1. the second transition state in the aqueous cleavage of the Si-O bond of Si(OH)3-OSiH3 (a cluster model of SiO2) by acetic acid, 3 further explicit waters, etchant at 1 mol/L, associative path; at this point: Si-O breaks and H transfer: B3LYP-D4/C-PCM Si–O distance to the leaving group 2.290 angstrom, imaginary frequency magnitude 136 cm⁻¹
2. fourth transition state in the aqueous cleavage of the Si-O bond of Si(OH)3-OSn(OH)3 (a cluster model of a silicate of Sn) by HF2⁻, 3 further explicit waters, etchant at 1 mol/L, associative path; at this point: Si-O breaks and H transfer: B3LYP-D4/C-PCM Si–O distance to the leaving group 2.375 angstrom, imaginary frequency magnitude 33 cm⁻¹
3. second intermediate along the pathway by which HCl breaks the Si–O bond of SiF3-OSiH3 (a cluster representing SiO2) in water, 3 further explicit waters, etchant at 1 mol/L, its parts already together, associative path; at this point: adduct: B3LYP-D4/C-PCM Si–O distance to the leaving group 1.686 angstrom
4. second intermediate in the aqueous cleavage of the Si-O bond of Si(OSiH3)3-OH (a cluster model of SiO2) by HF with H3PO4, 3 further explicit waters, etchant at 1 mol/L, its parts already together, associative path; at this point: adduct: B3LYP-D4/C-PCM Si–O distance to the leaving group 1.659 angstrom, d(Si–F) of the new bond 1.694 angstrom, ∠(new bond, bond to LG) 94 deg
5. aqueous Si(CH3)2(OH)-OSiH3, before any attack on the bond shown by the dash: B3LYP-D4/C-PCM Si–O distance to the leaving group 1.656 angstrom
6. first transition state in the aqueous cleavage of the Si-O bond of Si(OH)3-OH by F⁻ with NH4⁺, 3 further explicit waters, etchant at 1 mol/L, its parts already together, associative path; at this point: Si-F forms: B3LYP-D4/C-PCM Si–O distance to the leaving group 1.660 angstrom, imaginary frequency magnitude 167 cm⁻¹, incipient Si–F bond length 2.316 angstrom, attack angle relative to the bond to the leaving group 79 deg
7. gaseous Si(OMe)3(SH): PBE0-D3(BJ) d(Si-O), centre to ligand 1.629 angstrom, d(Si-S), centre to ligand 2.126 angstrom, q_IAO of the central Si 1.60 e, q(Si) of the central atom from Bader analysis 3.16 e
8. aqueous Si(OH)2-O in the ring Si(OH)2O(Si(OH)2O), dash indicates the target bond, before onset of attack: B3LYP-D4/C-PCM Si–O distance to the leaving group 1.678 angstrom
9. the third intermediate in the aqueous cleavage of the Si-O bond of SiF3-OSiH3 (a cluster model of SiO2) by acid hydrolysis with H3O⁺, 3 further explicit waters, etchant at 1 mol/L, associative path; at this point: adduct: B3LYP-D4/C-PCM Si–O distance to the leaving group 1.838 angstrom
10. the third transition state in the aqueous cleavage of the Si-O bond of SiH3-OSiH3 (a cluster model of hydrogen silsesquioxane) by acid hydrolysis with H3O⁺, 3 further explicit waters, etchant at 1 mol/L, associative path; at this point: Si-O breaks and H transfer: B3LYP-D4/C-PCM Si–O distance to the leaving group 2.214 angstrom, imaginary frequency magnitude 576 cm⁻¹
11. first transition state in the aqueous cleavage of the Si-O bond of Si(OH)2F-OSi(OH)3 (a cluster model of SiO2) by acetic acid, 3 further explicit waters, etchant at 1 mol/L, associative path; at this point: Si-O forms: B3LYP-D4/C-PCM Si–O distance to the leaving group 1.620 angstrom, imaginary frequency magnitude 130 cm⁻¹, incipient Si–O bond length 2.278 angstrom, attack angle relative to the bond to the leaving group 81 deg
12. first transition state in the aqueous cleavage of the Si-O bond of SiF3-OGe(OH)3 (a cluster model of SiGe's oxide) by water (helped by H3PO4), 3 further explicit waters, etchant at 1 mol/L, associative path; at this point: Si-O forms: B3LYP-D4/C-PCM Si–O distance to the leaving group 1.606 angstrom, imaginary frequency magnitude 122 cm⁻¹, incipient Si–O bond length 2.286 angstrom, attack angle relative to the bond to the leaving group 85 deg
13. gas-phase reaction Si(OCH3)3(CH2CH2CH3) + B(OH)(OSiH3)2 → Si(OCH3)2(CH2CH2CH3)(OB(OSiH3)2) + CH3OH, second reactant: a molecular model of boron's hydroxyl; surface modeled: silica: ωB97X-D3(BJ) length of the newly formed Si–O bond in the first product 1.66 angstrom, Mayer bond order of the new Si-O bond in the first product 1.03, Hirshfeld charge q(Si) at the first product's reaction site 0.54 e, H-O distance (new bond, second product) 0.96 angstrom, MBO of the newly formed H–O bond in product 2 0.98
14. SiO2 model cluster Si(OSiH3)(OH)2-OSiH3 at the second transition state of its silicon–oxygen bond scission by HCl in aqueous medium, 3 further explicit waters, etchant at 1 mol/L, its parts already together, associative path; at this point: Si-O breaks: B3LYP-D4/C-PCM Si–O distance to the leaving group 2.311 angstrom, imaginary frequency magnitude 156 cm⁻¹
15. second transition state in the aqueous cleavage of the Si-O bond of Si(OH)3-OSi(OH)3 (a cluster model of SiO2) by acid hydrolysis with H3O⁺, 2 further explicit waters, etchant at 1 mol/L, associative path; at this point: Si-O breaks and H transfer: B3LYP-D4/C-PCM Si–O distance to the leaving group 2.224 angstrom, imaginary frequency magnitude 126 cm⁻¹
16. intermediate (INT) along the aqueous-phase pathway for Si–O bond breaking by F⁻ in the Si(OH)3-OSiH3 cluster model of SiO2, no further explicit waters, etchant at 1 mol/L, associative path; at this point: adduct: B3LYP-D4/C-PCM Si–O distance to the leaving group 1.729 angstrom, d(Si–F) of the new bond 1.786 angstrom, ∠(new bond, bond to LG) 179 deg
17. the third intermediate in the aqueous cleavage of the Si-O bond of Si(OSiH3)(OH)F-OSiH3 (a cluster model of SiO2) by water (helped by H3PO4), 3 further explicit waters, etchant at 1 mol/L, associative path; at this point: adduct: B3LYP-D4/C-PCM Si–O distance to the leaving group 1.913 angstrom
18. fourth transition state in the aqueous cleavage of the Si-O bond of SiF3-OH by H3PO4, 3 further explicit waters, etchant at 1 mol/L, associative path; at this point: Si-O breaks: B3LYP-D4/C-PCM Si–O distance to the leaving group 3.094 angstrom, imaginary frequency magnitude 61 cm⁻¹
19. second intermediate in the aqueous cleavage of the Si-O bond of SiF3-OPO(OH)2 (a cluster model of phosphosilicate glass) by acid hydrolysis with H3O⁺, 3 further explicit waters, etchant at 1 mol/L, associative path; at this point: adduct: B3LYP-D4/C-PCM Si–O distance to the leaving group 1.803 angstrom
20. first intermediate in the aqueous cleavage of the Si-O bond of Si(NH2)(OH)2-OSiH3 (a cluster model of silicon oxynitride) by HF2⁻, 3 further explicit waters, etchant at 1 mol/L, associative path; at this point: adduct: B3LYP-D4/C-PCM Si–O distance to the leaving group 1.668 angstrom, d(Si–F) of the new bond 1.716 angstrom, ∠(new bond, bond to LG) 92 deg
21. transition state of the first step in aqueous-phase Si-O cleavage of the SiO2 model compound Si(OSiH3)3-OH by H2O, 3 further explicit waters, in pure water, associative path; at this point: Si-O forms: B3LYP-D4/C-PCM Si–O distance to the leaving group 1.634 angstrom, imaginary frequency magnitude 91 cm⁻¹, incipient Si–O bond length 2.255 angstrom, attack angle relative to the bond to the leaving group 86 deg
22. second intermediate in the aqueous cleavage of the Si-O bond of SiH2(OH)-OSiH3 (a cluster model of hydrogen silsesquioxane) by HF, 3 further explicit waters, etchant at 1 mol/L, associative path; at this point: adduct: B3LYP-D4/C-PCM Si–O distance to the leaving group 2.061 angstrom, d(Si–F) of the new bond 1.690 angstrom, ∠(new bond, bond to LG) 179 deg
23. the second transition state in the aqueous cleavage of the Si-O bond of Si(OSiH3)2(OH)-OSiH3 (a cluster model of SiO2) by NH2O⁻, 3 further explicit waters, etchant at 1 mol/L, associative path; at this point: Si-O forms: B3LYP-D4/C-PCM Si–O distance to the leaving group 1.709 angstrom, imaginary frequency magnitude 98 cm⁻¹, incipient Si–O bond length 2.565 angstrom, attack angle relative to the bond to the leaving group 176 deg
24. gas-phase reaction Si(CH3)3(OCH3) + HOSiH2OSiH2OH → Si(CH3)3(OSiH2OSiH2OH) + CH3OH, second reactant: a molecular model of a pair of neighbouring silanols; surface modeled: silica: ωB97X-D3(BJ) internuclear separation of the reacting Si–O bond in the first reactant 1.66 angstrom, MBO of the reacting Si–O bond in reactant 1 1.12, Hirshfeld charge q_Si in reactant 1 0.43 e, H-O distance (shorter reacting bond in the second reactant) 0.96 Å, H-O Mayer bond order (shorter reacting bond in the second reactant) 0.94, H-O distance (longer reacting bond in the second reactant) 0.97 Å
25. the third transition state in the aqueous cleavage of the Si-O bond of Si(NH2)3-OSiH3 (a cluster model of silicon oxynitride) by HF with H3O⁺, 3 further explicit waters, etchant at 1 mol/L, its parts already together, associative path; at this point: Si-O forms: B3LYP-D4/C-PCM Si–O distance to the leaving group 1.655 angstrom, imaginary frequency magnitude 101 cm⁻¹, incipient Si–O bond length 2.539 angstrom, attack angle relative to the bond to the leaving group 174 deg
26. the first transition state in the aqueous cleavage of the Si-O bond of Si(OH)3-OB(OH)2 (a cluster model of borosilicate glass) by OH⁻, 3 further explicit waters, etchant at 1 mol/L, associative path; at this point: Si-O forms and H transfer: B3LYP-D4/C-PCM Si–O distance to the leaving group 1.675 angstrom, imaginary frequency magnitude 516 cm⁻¹, incipient Si–O bond length 2.016 angstrom, attack angle relative to the bond to the leaving group 88 deg
27. the second transition state in the aqueous cleavage of the Si-O bond of Si(OH)F2-OSiH3 (a cluster model of SiO2) by F⁻, 1 further explicit water, etchant at 1 mol/L, associative path; at this point: Si-O breaks and H transfer: B3LYP-D4/C-PCM Si–O distance to the leaving group 2.585 angstrom, imaginary frequency magnitude 181 cm⁻¹
28. second transition state in the aqueous cleavage of the Si-O bond of Si(OH)F2-OH by HF with H3O⁺, 3 further explicit waters, etchant at 1 mol/L, its parts already together, associative path; at this point: H transfer: B3LYP-D4/C-PCM Si–O distance to the leaving group 1.688 angstrom, imaginary frequency magnitude 333 cm⁻¹
29. fourth transition state in the aqueous cleavage of the Si-O bond of Si(OH)3-OGa(OH)2(H2O) (a cluster model of a silicate of Ga) by water (helped by H3PO4), 3 further explicit waters, etchant at 1 mol/L, associative path; at this point: Si-O breaks: B3LYP-D4/C-PCM Si–O distance to the leaving group 2.300 angstrom, imaginary frequency magnitude 151 cm⁻¹
30. the first transition state in the aqueous cleavage of the Si-O bond of Si(CH3)(OH)2-OSiH3 (a cluster model of a low-k organosilicate) by H2F3⁻, 3 further explicit waters, etchant at 1 mol/L, associative path; at this point: Si-F forms and H transfer: B3LYP-D4/C-PCM Si–O distance to the leaving group 1.652 angstrom, imaginary frequency magnitude 122 cm⁻¹, incipient Si–F bond length 2.130 angstrom, attack angle relative to the bond to the leaving group 83 deg
31. the intermediate in the aqueous cleavage of the Si-O bond of Si(CH3)3-OSi(CH3)2(OSi(CH3)3) by OH⁻, 3 further explicit waters, etchant at 1 mol/L, associative path; at this point: adduct: B3LYP-D4/C-PCM Si–O distance to the leaving group 1.856 angstrom
32. the second intermediate in the aqueous cleavage of the Si-O bond of SiF3-OAs(OH)2 (a cluster model of arsenic-doped oxide) by HF2⁻, 3 further explicit waters, etchant at 1 mol/L, associative path; at this point: adduct: B3LYP-D4/C-PCM Si–O distance to the leaving group 1.801 angstrom